DFT results

We ran r²SCAN on Y4Co3Ga16 (P4/mmm) and found that its mean Bader effective charge QB of Y is 1.53 e, its mean Bader effective charge QB of Co is -0.54 e and its mean Bader effective charge QB of Ga is -0.28 e. We ran r²SCAN on YPt2Ga2 (P4/nmm) and found that its mean Bader effective charge QB of Y is 1.85 e, its mean Bader effective charge QB of Pt is -1.36 e and its mean Bader effective charge QB of Ga is 0.43 e. We ran r²SCAN on La7Rh4Pt (Cm) and found that its mean Bader effective charge QB of La is 1.25 e, its mean Bader effective charge QB of Rh is -1.75 e and its mean Bader effective charge QB of Pt is -1.76 e. We ran r²SCAN on La4Zn2S (C2/m) and found that its mean Bader effective charge QB of La is 1.08 e, its mean Bader effective charge QB of Zn is -1.37 e and its mean Bader effective charge QB of S is -1.58 e. When K2CeO3 (C2/m) is calculated with r²SCAN, the mean Bader effective charge QB of K is 0.81 e, the mean Bader effective charge QB of Ce is 2.27 e and the mean Bader effective charge QB of O is -1.30 e. We ran r²SCAN on Y12Ni5Sn (Immm) and found that its mean Bader effective charge QB of Y is 1.09 e, its mean Bader effective charge QB of Ni is -2.12 e and its mean Bader effective charge QB of Sn is -2.43 e. When MnCrN2 (P63/mmc) is calculated with r²SCAN, the mean Bader effective charge QB of Mn is 1.40 e, the mean Bader effective charge QB of Cr is 1.50 e and the mean Bader effective charge QB of N is -1.45 e. When Cs3Ba4(CO3)3F5 (P63mc) is calculated with r²SCAN, the mean Bader effective charge QB of Cs is 0.90 e, the mean Bader effective charge QB of Ba is 1.69 e, the mean Bader effective charge QB of C is 2.30 e, the mean Bader effective charge QB of O is -1.34 e and the mean Bader effective charge QB of F is -0.86 e.